DFT results

| Crystal | Symmetry | System | experiment | Functional | Result |
|---|---|---|---|---|---|
| triclinic AgMn12Se12At | P1 | - | - | DFT-HSE06 | highest magnetic moment on any atom 4.40 Bohr magnetons; magnetisation μ0M 0.00 T; energy of the lowest non-ferromagnetic order relative to the ferromagnetic state -76 meV per magnetic atom |
| tetragonal Pr2TeSe2 | I-42d | - | - | r2SCAN+rVV10 | crystal density 6.56 g/cm³ |
| tetragonal Ru2NbSn | I4/mmm | (1 1 2) slab | - | DFT-r2SCAN | work function φ 4.28 eV |
| rhombohedral Mg2Ti3Pt23 | R-3m | - | - | DFT-r2SCAN | modulus of rigidity 87 GPa; Young's modulus E 234 GPa |
| monoclinic Bi3AsSe3 | P21/m | - | - | HSEsol | V/N 29.2 Å³ per atom |
| monoclinic PtTa16Mo7O48 | Cm | - | - | r2SCAN+U | V/N 11.9 Å³ per atom |
| Gd2CrSiO8 | I-4 | - | - | DFT-r2SCAN | highest magnetic moment on any atom 6.89 Bohr magnetons; magnetisation μ0M 0.00 T; energy of the lowest non-ferromagnetic order relative to the ferromagnetic state -1.2 meV per magnetic atom |
| hexagonal Sc3Mo2Si3 | P63/mcm | - | - | DFT-r2SCAN | calculated electronic band gap 0.00 eV |
| monoclinic ScRhZrRuTe2 | P21/m | - | - | DFT-r2SCAN | crystal density 8.66 g/cm³; formation energy ΔEcp relative to the most competing phases 250 meV/atom; atomization energy per atom 5.10 eV atom⁻¹; DOS at EF 0.09 per eV per atom |
| CuTe | P-3m1 | - | CuTe (Pmmn): cohesive energy 578 kJ/mol (heats of formation); CuTe (orthorhombic, Pmmn): density 7.09 g/cm³ (298 K) | DFT-r2SCAN | crystal density 6.47 g/cm³; formation energy ΔEcp relative to the most competing phases 15 meV/atom; atomization energy per atom 3.16 eV atom⁻¹; DOS at EF 0.55 per eV per atom |
| orthorhombic SrMg2Ir | Cmcm | - | - | DFT-r2SCAN | magnetic moment 0.00 μB per atom |
| cubic LiMnPd2 | Fm-3m | (1 1 1) slab | - | DFT-r2SCAN | surface energy per unit area 1.43 J m⁻² |
| tetragonal BaRuGe | P4/nmm | - | - | r2SCAN+rVV10 | E_form -0.50 eV atom⁻¹ |
| tetragonal GaAl2Sb3 | I-4m2 | - | - | DFT-r2SCAN | crystal density 4.62 g/cm³; formation energy ΔEcp relative to the most competing phases 3 meV/atom; atomization energy per atom 3.20 eV atom⁻¹ |
| rhombohedral Ba2PF | R-3m | - | - | DFT-r2SCAN | modulus of rigidity 16 GPa; Young's modulus E 41 GPa |
| trigonal KLiMg11O10F4 | P-3m1 | - | - | DFT-HSE06 | calculated electronic band gap 5.56 eV |